brookite (titania), (010) face, 9.2 Å slab by GGA-PBEsol => electron affinity (EA) 5.3 eV; vs measured: TiO2 (phase not stated): electron affinity = 4.1 eV
HfSSe [P-3m1], sheet, 4 layers by GGA-PBE => electron affinity (EA) 5.1 eV
Bi1 Sb3 Te6, neutral missing Te atom (v_Te) (site 5 of 6) in a sheet, 20 atoms per supercell by GGA-PBEsol (remark: doubtful) => electron affinity (EA) 4.4 eV
BN (boron nitride) [P-6m2], sheet, 2 monolayers by LDA (remark: doubtful) => electron affinity (EA) 1.8 eV; vs measured: BN (cubic, F-43m): electron affinity = -0.3 eV
ordered Hf0.5Zr0.5NI [R3m], sheet, 2 monolayers by r2SCAN+rVV10 (remark: doubtful) => electron affinity (EA) 4.2 eV
clinopyroxene magnesium metagermanate(001) [C2/c], 10.2 Å slab by LDA => electron affinity (EA) 4.2 eV
GeS (germanium monosulfide), sheet by PBE0@PBE => electron affinity (EA) 2.7 eV
ordered Ga0.25Al0.75P0.25As0.75(010) [Cm], 4.0 Å slab by SCAN => electron affinity (EA) 3.7 eV